{"compound": "ZnCoMn₂", "space_group": "P4mm", "method": "HSE12s", "net magnetic moment μ [μ_B/atom]": 2.76}
{"compound": "CuSrO₆I", "space_group": "P312", "method": "AM05", "remark": "doubtful", "ΔHf [eV per atom]": -1.00}
{"compound": "CoIrCaSi₂", "space_group": "I4̄m2", "method": "DFT-r2SCAN", "resistivity ρ at 300 K [uOhm cm]": 11.8}
{"compound": "NaO3", "space_group": "P21", "system": "-1% uniaxial strain along [001]", "method": "DFT-r2SCAN", "remark": "doubtful: the differences between the cells may be largely numerical noise or rounding; without LO-TO splitting", "top zone-centre optical mode [cm⁻¹]": 1083}
{"compound": "TaZrYO₆", "space_group": "P4₂nm", "method": "ωB97X", "theoretical bandgap [eV]": 10.20}
{"compound": "RhScLiAs", "space_group": "F4̄3m", "method": "DFT-PBEsol", "electron effective mass [mₑ]": 1.63}
{"compound": "Mg2ScZn6", "space_group": "P6/mmm", "system": "on the lattice of Mg2TiZn6", "method": "DFT-HSE06", "electronic density of states near the Fermi level (within about 0.2 eV) [states/eV per atom]": 0.387}
{"compound": "MnAgSe₂", "space_group": "I4̄2d", "method": "MACE-MPA-0 (machine-learned potential)", "remark": "not the ground state", "cell volume per atom [A^3/atom]": 25.8}
{"compound": "GeSi₅", "space_group": "I4̄m2", "system": "under 3 GPa", "method": "DFT-PBEsol", "cell volume per atom [A^3/atom]": 19.8}
{"compound": "ordered MgS₀.₅Te₀.₅", "space_group": "R3m", "system": "shear strain of +3% between the [11̄00] and [0001] directions", "method": "DFT-r2SCAN", "mean nearest-neighbour distance [angstrom]": 2.560, "shortest Te nearest-neighbour distance [angstrom]": 2.713, "maximum distance from Te to its first-shell neighbors [angstrom]": 2.788}
{"compound": "LuScInF7", "space_group": "Amm2", "method": "r2SCAN+SOC", "electron effective mass [mₑ]": 1.21}
{"compound": "ordered YHf₀.₇₅Zr₀.₂₅Bi", "space_group": "C2/m", "method": "DFT-PBEsol", "ΔHf [eV per atom]": -0.57}